DFT results

monoclinic Mg4Pt5Sn6 (#8), neutral magnesium-on-platinum antisite defect (Mg_Pt) (site 4 of 5), 45-atom cell, from the pure elements by DFT (PBEsol) => formation energy 2.4 eV
rhombohedral ordered Cs1.5KLi0.5Bi (#166) by hybrid DFT (HSE06) => density 4.201 g/cm³, mean distance to the nearest neighbour 3.409 Å, lattice constant a 6.395 Å, lattice constant c 30.19 Å, mean distance from Cs to its 14 nearest neighbours 4.164 Å